First-principles data

Task: estimate the HSE06 result for monoclinic ZnSnSbAs (Cc).
Answer: theoretical Eg (direct) 0.51 eV, theoretical band gap with SOC 0.37 eV and theoretical SOC-corrected minimum direct gap 0.37 eV

Task: estimate the r²SCAN+U+rVV10 shifted to the HSE06 gap result for orthorhombic Ti₂I₂BrCl (Pmn2₁).
Answer: theoretical absorption onset relative to the band gap 0.07 eV, lowest photon energy with direct absorption coefficient α_dir ≥ 10 μm⁻¹ 4.63 eV, 589 nm absorption coefficient due to k-conserving transitions 0.00 per μm and ideal PCE at 0.5 μm absorber thickness (direct transitions only) 8.5 %